Calculated properties

| crystal | case | functional | remark | energy released per atom on forming the adsorbed cluster from free gas-phase atoms (positive if exothermic) [eV] |
|---|---|---|---|---|
| Pt_4/ML-MoS2 (ML = monolayer) | minimum-energy configuration found, non-reacted with the surface | GGA-PBEsol | the same calculation in r2SCAN+rVV10 missed its lab check; the program warned about an electronic state | 4.32 |
| Pt6 cluster on Al(111) | minimum-energy configuration found, non-reacted with the surface | GGA-PBEsol | the same calculation in r2SCAN+rVV10 missed its lab check; a larger cell may hold a lower, longer shape; rests on an intact structure that is metastable against reacting with the surface; the program warned about an electronic state; a cluster reacted with the surface in this method | 6.89 |
| Sn_6/TiN(100) (clean surface) | minimum-energy configuration found, non-reacted with the surface | GGA-PBEsol | the same calculation in r2SCAN+rVV10 missed its lab check; a larger cell may hold a lower, longer shape; the program warned about an electronic state | 3.31 |
| a 6-atom Sn cluster on graphene | lowest form found, unreacted with the surface | rev-vdW-DF2 | the same calculation in r2SCAN+rVV10 missed its lab check; the program warned about an electronic state | 2.75 |